DFT results

* Zr3NiIrAuZn3 in P-6: r²SCAN interband imaginary permittivity ε″ at 0.5 eV 119, interband imaginary permittivity ε″ at 0.75 eV 38, interband imaginary permittivity ε″ at 1 eV 22, interband imaginary permittivity ε″ at 1.25 eV 21, interband imaginary permittivity ε″ at 1.5 eV 22, interband imaginary permittivity ε″ at 2 eV 26
* TaNbRuPt in Pmmm, orthorhombic: r²SCAN PDOS(EF) of tantalum 5d orbitals per eV per atom of Ta 0.85, PDOS(EF) of niobium 4d orbitals per eV per atom of Nb 0.98, PDOS(EF) of ruthenium 4d orbitals per eV per atom of Ru 0.60, PDOS(EF) of platinum 5d orbitals per eV per atom of Pt 0.25
* Y3Pt9GaB2 in P-3m1: r²SCAN number of electrons in occupied 4d states per Y atom 1.9, mean energy of the filled yttrium 4d states measured from the Fermi level -3.53 eV, number of electrons in occupied 5d states per Pt atom 8.9, mean energy of the filled platinum 5d states measured from the Fermi level -3.90 eV, number of electrons in occupied 4s states per Ga atom 1.1, mean energy of the filled gallium 4s states measured from the Fermi level -8.05 eV
* Sr2Ag6GaAl in C2/m: r²SCAN density of states at the Fermi energy 0.31 per eV per atom
* Pd2Pt3Ge2 in C2/m, monoclinic: r²SCAN number of electrons in occupied 4p states per Ge atom 2.7, mean energy of the filled germanium 4p states measured from the Fermi level -4.94 eV
* Nb2MnRh9 in P4/mmm, tetragonal: r²SCAN modulus of rigidity (G) 142 GPa, modulus of elasticity 358 GPa, lateral contraction ratio ν 0.26, mass density 11.3 g cm⁻³, incompressibility K 250 GPa, universal elastic anisotropy (AU) 0.37
* Mg2NiI6 in P-31m, trigonal: r²SCAN+U+rVV10 size of the spin moment per nickel atom with spin-orbit interaction included 1.55 μ_B
* Ba2HfAs3 in Cmcm, orthorhombic: r²SCAN+rVV10 number of electrons in occupied 5p states per Ba atom 6.0, mean energy of the filled barium 5p states measured from the Fermi level -13.92 eV, number of electrons in occupied 5d states per Hf atom 3.0, number of electrons in occupied 4s states per As atom 1.7, mean energy of the filled arsenic 4s states measured from the Fermi level -10.38 eV, number of electrons in occupied 4p states per As atom 4.2